DFT results

Au on the Al site (Au_Al) in w-AlN (overall spin moment 3 μB when the defect charge is +1, 2 μB when it is 0) was studied in DD-r²SCAN, where its (+/0) defect level above the top of the valence band equals 1.67 eV and its donor ionization energy (+/0) equals 4.98 eV.

Within r²SCAN, a Zn atom (bonded to 4 O; 3.52 Å from the defect) at an O vacancy holding one H (charge +1; as H on metal; the missing O was bonded to 4 Zn; nearest metals Zn at 1.8 Å, Zn at 1.8 Å, Zn at 2.0 Å, Zn at 2.4 Å and Zn at 3.1 Å) in amorphous In-Zn mixed oxide with a molar In-to-Zn ratio of 1:2 (remark: such values missed their lab check; a learned potential made the glass) is found to have a ⁶⁷Zn quadrupolar coupling constant C_Q of 32.2 MHz and a quadrupole asymmetry parameter η of 0.37.

The reaction O-H* + Ti(OEt)4 → O-Ti(OEt)3* + EtOH (first ligand exchange) on hydroxylated α-Al2O3(0001), with 15.3 bridging OH per nm² (cell area 1.37 nm²) was studied in r²SCAN+rVV10, where its E_HOMO (slab, vs. vacuum, before reaction) equals -5.57 eV, its slab LUMO energy relative to vacuum before the reaction step equals -0.60 eV and its Δμz per cell at the TS relative to the surface before reaction (z along the outward normal) equals -0.13 e Å.

Within LAK on r²SCAN geometries, GaAs (space group F-43m) doped with 3.4×10²⁰ cm⁻³ Zr occupying 1.56% of the Ga sublattice (periodic neutral impurities, r2SCAN lattice of the undoped host, spin-orbit coupling neglected) (remark: not checked against measurements) is found to have a supercell magnetic moment per dopant atom of 1 μB, a magnetisation projected onto the Zr atom of 0.55 μB and a spin magnetic moment on the atoms coordinating Zr of -0.06 μB.

The etch step (*N)2SiF2 + HF(g) + HF(g) → (*N)SiF3 + *NH + HF(g) (HF breaking the Si-N back bond, with a second HF as the proton's relay; once the site has reacted with 1 HF) on (10-10) surface of β-Si3N4 terminated by NH2 (4.5 nm⁻²) and NH (4.5 nm⁻²) (cell area 1.32 nm²) was studied in r²SCAN+rVV10 (remark: this method missed its lab check on barriers; a higher saddle may lie on the way; a proton is already shared or passed in the adsorbed state), where its intrinsic activation barrier (referenced to the adsorbed reactants) equals 2.07 eV.

Within r²SCAN-D4/SMD//B3LYP-D4, NH3-assisted H2O2 oxidation of the Si–H bond in Si(SiH3)2F-H in water (Si cluster model) (3 additional explicit water molecules, 1 M preassociated etchant, stepwise oxidation) (remark: this method missed its lab check; the change with temperature is unreliable) is found to have a log10 of the pseudo-first-order Eyring rate constant per bond in s⁻¹ at 80 °C and 1 mol/L preassociated etchant of 6.6.

Within HSE06 on r²SCAN+rVV10 geometries, a bilayer of GaSe-type GaInS2 (S-Ga-In-S from the bottom) on HfSe2 in AbC AccA stacking (stacking sequence read from the bottom up, capital letters denote anions, lattice-matched by strain) (remark: not checked against measurements) is found to have a calculated band gap of 1.20 eV.

An ordered alloy formed by replacing 1 out of every 8 N atoms with O in TiN (space group Fm-3m) (neutral Ti8N7O cell of symmetry Fm-3m, in tension along [100], other stresses relaxed) was studied in r²SCAN, where its interatomic distance of the most elongated Ti-O neighbor pair at 0% strain in tension equals 2.211 Å, its interatomic distance of the most elongated Ti-O neighbor pair at 1% strain in tension equals 2.244 Å, its interatomic distance of the most elongated Ti-O neighbor pair at 2.5% strain in tension equals 2.296 Å, its interatomic distance of the most elongated Ti-O neighbor pair at 5% strain in tension equals 2.391 Å, its interatomic distance of the most elongated Ti-O neighbor pair at 7.5% strain in tension equals 2.488 Å and its interatomic distance of the most elongated Ti-O neighbor pair at 10% strain in tension equals 2.585 Å.

The Si–Cu complex (Si_Zn–Cu_Zn) in zincite (ZnO) (lowest-energy configuration for each charge state) was studied in DD-r²SCAN (remark: not checked against measurements), where its lowest principal value of the elastic dipole tensor for q = +2, EF = E_VBM (positive = expansive) equals -2.1 eV, its middle principal elastic dipole moment at charge +2, Fermi level at VBM (sign convention: positive expands the crystal) equals 2.1 eV and its maximum principal elastic dipole, charge +2, EF − E_VBM = 0 (positive for expansion) equals 3.7 eV.

C on Si's site next to Hf on Si's site in α-quartz SiO2 (space group P3221) (charge +1, spin 1/2, about C1 symmetry, nucleus: Si with 4 O at 1.61 to 1.62 Å, 3.94 Å from the atom with the most spin) was studied in PBEsol on HSE06 geometries, where its site spin magnetisation (Voronoi-cell integration) equals 0.000 electrons.

An O atom (bonded to 1 In and 2 Ga; 3.43 Å from the defect) at an O vacancy (charge 0; the missing O was bonded to 1 In and 2 Ga; nearest metals Ga at 1.5 Å, Ga at 1.7 Å, In at 2.3 Å, In at 3.5 Å and In at 3.6 Å) in amorphous In-Ga mixed oxide with a molar In-to-Ga ratio of 1:1 was studied in HSE06 on r²SCAN geometries (remark: such values missed their lab check; a learned potential made the glass), where its nuclear quadrupole coupling constant C_Q of ¹⁷O equals -5.45 MHz.

Zn substituting for Al at the Σ3 (111)[1-10] symmetric tilt grain boundary in IrAl with the CsCl structure (site of lowest segregation energy, one solute atom per 0.62 nm²) was studied in r²SCAN, where its r_min(Zn–Ir) measured from the solute equals 2.78 Å, its r_min(Zn–Al) measured from the solute equals 3.11 Å, its net atomic charge of the Zn solute (Bader) equals 0.63 e and its Voronoi volume VV of solute Zn equals 17.5 Å^3.

Within optB88-vdW//rev-vdW-DF2, the reaction CH4* → CH3* + H* on Ru/Si-terminated CsCl-type RuSi(110) precovered with 8.2 CH3 per nm² (supercell area of 0.97 nm²) (remark: the same calculation in rev-vdW-DF2 missed its lab check on clean surfaces' barriers; the surface itself rearranges; the barrier may be too high, as the path starts above the reactants' lowest state; the layer rearranges into a higher form than its reference, and a lower one may exist) is found to have a reaction barrier measured from the adsorbed reactant of 2.03 eV.

Within optB88-vdW on rev-vdW-DF2 geometries, an ordered monolayer of the phosphonic acid C4H11O3P (R-PO(OH)2 → RPO3H* + H*, R = butyl, H* on a surface anion) on bare RuO2(110) (2.55 molecules per nm², 1 per cell) (remark: not checked against measurements; r2SCAN+rVV10's magnetism here may be an artefact; without spin, though the layer may be magnetic) is found to have an energy of reaction per attached molecule starting from the unfunctionalised substrate and the gas (negative if downhill) of -4.12 eV.

the Al(CH3)3* → Al(CH3)2* + CH3* step on Al-terminated Al3Ta(110) already holding 3.6 N(CH3)2* per nm² (supercell area of 1.4 nm²) was studied in r²SCAN+rVV10//rev-vdW-DF2 (remark: the same calculation in rev-vdW-DF2 missed its lab check on clean surfaces' barriers; the saddle has no imaginary mode on a rigid slab; the layer rearranges into a higher form than its reference, and a lower one may exist; the barrier may be too low, as DFT didn't follow the whole path; the saddle is mainly another motion than the bond's breaking), where its ETS relative to the gas-phase reactant equals 0.19 eV.

A Ga atom (bonded to 4 O; 3.25 Å from the defect) at an O vacancy (charge +2; the missing O was bonded to 2 In and 1 Ga; nearest metals Ga at 2.0 Å, In at 2.4 Å, In at 2.4 Å, Zn at 3.1 Å and Ga at 3.3 Å) in a-InGaZnO (In:Ga:Zn = 2:1:2) was studied in r²SCAN (remark: such values missed their lab check; a learned potential made the glass), where its ⁷¹Ga NMR quadrupolar coupling parameter C_Q equals 14.5 MHz and its quadrupole asymmetry parameter η equals 0.29.